Calculated properties

Within transition-state theory on ωB97M-V//r²SCAN+rVV10 with a CCSD(T) cluster correction, the reaction O-H* + O-B(OH)2* → (O)2B(OH)* + H2O (condensation; following O-H* + BCl3 → O-BCl2* + HCl and then O-BCl2* + H2O → O-BCl(OH)* + HCl and then O-BCl(OH)* + H2O → O-B(OH)2* + HCl; the grafted B is bonded to one O of the surface) on amorphous SiO2 with an areal OH density of 4.1 groups/nm² (1.45 nm² cell) (remark: not checked against measurements; one patch of a glass that a learned potential made) is found to have a log k (base 10, s⁻¹), 100 °C of 1.6, a log k (base 10, s⁻¹), 200 °C of 3.8, a log k (base 10, s⁻¹), 300 °C of 5.3 and a log k (base 10, s⁻¹), 400 °C of 6.3.